Calculated properties

| Compound | Symmetry | System | Functional | Remark | Electron affinity (EA) [eV] |
|---|---|---|---|---|---|
| (010)-oriented PbSSeSn surface | Cm, #8 | 12.6-Å-thick slab | DFT-r2SCAN | - | 3.39 |
| (010)-oriented Mg3S2Se surface | Cc, #9 | 18.3-Å-thick slab | SCAN+rVV10 | - | 2.97 |
| (11-20)-oriented Al3InSb4 surface | R3m, #160 | 6.6-Å-thick slab | DFT-HSE06 | - | 4.62 |
| B3N2P | I-4m2 | (100) surface, 8.3 Å film | TASK | - | 3.74 |
| SbSe2 | - | freestanding sheet | DFT-r2SCAN | - | 3.93 |
| ReS6TaW | Cm, #8 | freestanding sheet, 2-layer | rVV10 | doubtful | 4.63 |
| Sr4CaO5 | I4/m | (110) surface, 16.9 Å film | r2SCAN+D4 | - | 0.81 |
| (110)-oriented Cd2SeTe surface | I-42d, #122 | 8.9-Å-thick slab | HSEsol | - | 3.94 |